compound; symmetry; theory; result
Ba3Zn3Bi4; Pnna; r2SCAN; calculated least direct gap 0.30 eV
GaSnO2; P21/c; r²SCAN+rVV10; volume 14.7 Å³ per atom
VCu2Bi; P21/c; r²SCAN+rVV10; "largest atomic moment 1.05 μB; magnetisation 0.00 T; size of the spin polarisation at Fermi level 0.00 %; lead of parallel spins over the best other order -31 meV per magnetic atom"
MgMn7H6; Fm-3m; r2SCAN; "shear modulus 67 GPa; Young's modulus 162 GPa"
Mg3SbO; Pm-3m; r²SCAN+rVV10; energy of formation -1.16 eV per atom
GdIn3O6; R3; r2SCAN; "density 7.43 g/cm³; energy above competing phases 48 meV/atom; cohesive energy 5.10 eV/atom"
Sn2O; P21/c; r²SCAN+rVV10; volume 21.1 Å³ per atom
RhPd2; I4/mmm; r2SCAN; calculated band gap 0.00 eV
MgZrTe3; Pnma; r²SCAN+rVV10; energy of formation -0.95 eV per atom
Rb2PdCr2Te4; Fddd; r²SCAN+rVV10; "largest atomic moment 3.52 μB; magnetisation 0.00 T; lead of parallel spins over the best other order -74 meV per magnetic atom"
ZnMnO2; Pna21; r²SCAN+U; "density 5.03 g/cm³; energy above competing phases 9 meV/atom"
silicon monoselenide; C2; r²SCAN+rVV10; "density 3.81 g/cm³; energy above competing phases 46 meV/atom; cohesive energy 4.09 eV/atom"
Ni5As4; P21/m; r²SCAN+rVV10; calculated band gap 0.00 eV
ThFeCo3Ir; P-6m2; r2SCAN; "magnetisation μ0M in r2SCAN 1.01 T; self-consistent anisotropy field in r2SCAN 20.3 T; self-consistent bound on the energy product in r2SCAN 203 kJ/m³; self-consistent magnetic hardness κ in r2SCAN 3.17"
Co2Rh3; P-3m1; r2SCAN; calculated band gap 0.00 eV
Ga2NbO5; Pca21; r2SCAN; "density 5.56 g/cm³; energy above competing phases 32 meV/atom; cohesive energy 5.62 eV/atom"